At the r2SCAN+rVV10 level, β-Si3N4(10-10) with 4.5 NH2 and 4.5 NH per nm², after adsorbing 1.5 HF per nm² (1.32 nm² cell) (remark: from a provisional projection) shows a pre-modification mean ICOHP of the back bonds to N that survive, at surface Si that becomes bonded to 1 added F of -8.15 eV and a mean ICOHP per intact Si–N back bond in the modified surface, surface Si carrying 1 added F of -8.60 eV.